| compound | case | functional | remark | QCC C_Q for Zn-67 [MHz] |
|---|---|---|---|---|
| underdense amorphous InGaZnO₄ of density 5.53 g/cm³ | Zn atom (bonded to 4 O at 1.92 to 2.03 Å), defect-free, quenched sample 8 | HSE06 on r2SCAN geometries | such values missed their lab check; a learned potential made the glass | 9.4 |